DFT (PBEsol) gives CGe (R-3m) (under biaxial strain of -1.5% in the (0001) plane) an energy relative to the unstrained structure of 8.158 meV atom⁻¹ and an avg. in-plane stress (+ = tension) of -7.219 GPa.

DFT (r2SCAN) gives Cs<sub>3</sub>CuRb<sub>2</sub>Sb<sub>2</sub> (R-3m) (+4.5% shear, axes [0001] and [11-20]) an energy relative to the unstrained structure of 1.185 meV atom⁻¹ and a shear stress of 0.196 GPa.

PET-MAD-S 1.6+D3(BJ) (machine-learned potential) predicts that Cl<sub>4</sub>SSe<sub>3</sub>Y<sub>4</sub> (Fmm2) (+0.75% shear, axes [100] and [001]) has an energy relative to the unstrained structure of 0.028 meV atom⁻¹ and a shear stress of 0.048 GPa.

OFR2 gives ordered Mg<sub>0.5</sub>Zn<sub>0.5</sub>Se<sub>0.25</sub>Te<sub>0.75</sub> (P-4m2) (+1.5% shear, axes [100] and [001]) an energy relative to the unstrained structure of 0.392 meV atom⁻¹ and a shear stress of 0.312 GPa.

DFT-LDA gives PbSeSn<sub>4</sub>Te<sub>4</sub> (I4mm) (ε<sub>biax</sub> = +3% in the (100) plane, all other strains zero) an energy relative to the unstrained structure of 14.19 meV atom⁻¹ and an avg. in-plane stress (+ = tension) of 2.331 GPa.

DFT (r2SCAN) gives ordered Zr<sub>0.75</sub>Ti<sub>0.25</sub>O<sub>2</sub> (P-43m) (under biaxial strain of -1.6% in the (001) plane) an energy relative to the unstrained structure of 7.833 meV atom⁻¹ and an avg. in-plane stress (+ = tension) of -7.377 GPa.

DFT (r2SCAN) predicts that AsRuTe (P2<sub>1</sub>/c) (+1.8% shear, axes [100] and [010]) has an energy relative to the unstrained structure of 2.107 meV atom⁻¹ and a shear stress of 1.881 GPa.

MACE-MPA-0 (machine-learned potential) gives Ag<sub>3</sub>CaGa<sub>2</sub> (Cmmm) (under biaxial strain of +1% in the (001) plane) an energy relative to the unstrained structure of 1.191 meV atom⁻¹ and an avg. in-plane stress (+ = tension) of 0.924 GPa.

DFT (r2SCAN) gives Al<sub>2</sub>As<sub>3</sub>In<sub>5</sub>P<sub>4</sub> (R3m) (under biaxial strain of +1.6% in the (0001) plane) an energy relative to the unstrained structure of 5.723 meV atom⁻¹ and an avg. in-plane stress (+ = tension) of 2.215 GPa.

MACE-MPA-0 (machine-learned potential) predicts that F<sub>4</sub>SbTl (C2) (ε<sub>biax</sub> = +2% in the (001) plane, all other strains zero) has an energy relative to the unstrained structure of 1.158 meV atom⁻¹ and an avg. in-plane stress (+ = tension) of 0.389 GPa.

DFT (r2SCAN) gives MgSe<sub>3</sub>Zn<sub>2</sub> (I-4m2) (ε<sub>biax</sub> = -3% in the (001) plane, all other strains zero) an energy relative to the unstrained structure of 18.81 meV atom⁻¹ and an avg. in-plane stress (+ = tension) of -4.409 GPa.

PET-OMat-S (machine-learned potential) predicts that Al5P3Sb2 (R3m) (-3% biaxial strain in the (10-10) plane) has an energy relative to the unstrained structure of 17.88 meV atom⁻¹ and an avg. in-plane stress (+ = tension) of -3.961 GPa.

BEEF-vdW predicts that AsCaP<sub>3</sub>Pd<sub>2</sub> (Imm2) (under biaxial strain of -1.2% in the (001) plane) has an energy relative to the unstrained structure of 3.347 meV atom⁻¹ and an avg. in-plane stress (+ = tension) of -2.171 GPa.

r2SCAN+D3(BJ) gives CsIO<sub>6</sub>Ti (P312) (under biaxial strain of -2% in the (0001) plane) an energy relative to the unstrained structure of 9.514 meV atom⁻¹ and an avg. in-plane stress (+ = tension) of -4.483 GPa.

MACE-MPA-0 (machine-learned potential) gives HfMnTi<sub>4</sub> (C2/m) (under biaxial strain of -1.2% in the (001) plane) an energy relative to the unstrained structure of 3.337 meV atom⁻¹ and an avg. in-plane stress (+ = tension) of -2.666 GPa.

DFT (r2SCAN) predicts that ordered Mg<sub>0.25</sub>Cd<sub>0.25</sub>Zn<sub>0.5</sub>O (I-4m2) (under biaxial strain of +3% in the (001) plane) has an energy relative to the unstrained structure of 11.65 meV atom⁻¹ and an avg. in-plane stress (+ = tension) of 5.584 GPa.

r2SCAN+rVV10 predicts that B<sub>2</sub>Ba<sub>2</sub>CdO<sub>6</sub> (C2/m) (uniaxial strain ∥ [010]: +1%) has an energy relative to the unstrained structure of 0.699 meV atom⁻¹ and a uniaxial stress (tension positive) of 1.672 GPa.

rev-vdW-DF2 predicts that Cu<sub>3</sub>LiTe<sub>4</sub>Ti (P-43m) (under biaxial strain of +4.5% in the (111) plane) has an energy relative to the unstrained structure of 17.10 meV atom⁻¹ and an avg. in-plane stress (+ = tension) of 2.467 GPa.

DFT (PBEsol) predicts that Hg4SSeTe2 (I-42m) (-1.2% uniaxial strain along [110]) has an energy relative to the unstrained structure of 0.566 meV atom⁻¹ and a uniaxial stress (tension positive) of -0.498 GPa.

DFT-LDA predicts that AuNiPb<sub>2</sub> (P-3m1) (under biaxial strain of -3.6% in the (10-10) plane) (remark: doubtful) has an energy relative to the unstrained structure of 23.61 meV atom⁻¹.

DFT (PBEsol) predicts that AlGa<sub>4</sub>In<sub>2</sub>P<sub>7</sub> (Imm2) (uniaxially strained by +2% along [100], zero transverse strain) has an energy relative to the unstrained structure of 3.812 meV atom⁻¹ and a uniaxial stress (tension positive) of 2.783 GPa.

PET-OMAD-S (machine-learned potential) predicts that In<sub>2</sub>Ni<sub>3</sub>Se<sub>2</sub> (R-3m) (under biaxial strain of -0.75% in the (11-20) plane) has an energy relative to the unstrained structure of 0.776 meV atom⁻¹ and an avg. in-plane stress (+ = tension) of -1.036 GPa.

PET-MAD-S 1.6 (machine-learned potential) gives Mg2NiN2 (C2/m) (+1.5% biaxial strain in the (001) plane) an energy relative to the unstrained structure of 4.078 meV atom⁻¹ and an avg. in-plane stress (+ = tension) of 3.587 GPa.

rev-vdW-DF2 predicts that N (C2/c) (uniaxial strain ∥ [001]: +1%) has an energy relative to the unstrained structure of -0.066 meV atom⁻¹ and a uniaxial stress (tension positive) of 0.049 GPa.

DFT (r2SCAN) gives cubic Li<sub>3</sub>Sb (+2.4% shear, axes [110] and [001]) an energy relative to the unstrained structure of 1.592 meV atom⁻¹ and a shear stress of 1.213 GPa.

DFT (r2SCAN) predicts that Cl<sub>6</sub>GeK<sub>2</sub> (I4/m) (+1.5% shear, axes [100] and [001]) has an energy relative to the unstrained structure of 0.128 meV atom⁻¹ and a shear stress of 0.119 GPa.

DFT (PBEsol) gives w-BN (P63mc) (-1% biaxial strain in the (11-20) plane) an energy relative to the unstrained structure of 4.089 meV atom⁻¹ and an avg. in-plane stress (+ = tension) of -10.82 GPa.

DFT (PBEsol) predicts that Br<sub>2</sub>GaI (P6<sub>3</sub>/mmc) (under biaxial strain of -1.5% in the (11-20) plane) has an energy relative to the unstrained structure of 0.616 meV atom⁻¹ and an avg. in-plane stress (+ = tension) of -0.146 GPa.

PET-OMat-S (machine-learned potential) predicts that ordered Sr<sub>0.5</sub>Ca<sub>0.5</sub>Br (R-3m) (uniaxial strain ∥ [1-100]: +1.5%) has an energy relative to the unstrained structure of 0.469 meV atom⁻¹ and a uniaxial stress (tension positive) of 0.239 GPa.

DFT (PBEsol) gives FH<sub>2</sub>K<sub>2</sub>Rb (I4/mmm) (ε<sub>biax</sub> = +1.5% in the (001) plane, all other strains zero) an energy relative to the unstrained structure of 1.449 meV atom⁻¹ and an avg. in-plane stress (+ = tension) of 0.676 GPa.

rVV10 gives In<sub>2</sub>Te<sub>5</sub> (C2/m) (uniaxial strain ∥ [010]: +0.75%) an energy relative to the unstrained structure of 0.259 meV atom⁻¹ and a uniaxial stress (tension positive) of 0.310 GPa.

Stillinger-Weber (force field) gives Cd<sub>4</sub>Hg<sub>2</sub>S<sub>4</sub>SeTe (P1) (under biaxial strain of +1.5% in the (001) plane) an energy relative to the unstrained structure of 4.178 meV atom⁻¹ and an avg. in-plane stress (+ = tension) of 1.656 GPa.